DFT results

When ordered Sr0.5Ca0.5BiO3 in R3 is calculated with HSE06 hybrid DFT (remark: doubtful: it includes the strain energy of another functional's geometry), the energy of mixing from CaBiO3 and SrBiO3 in the R3 structure is -16.89 meV/atom.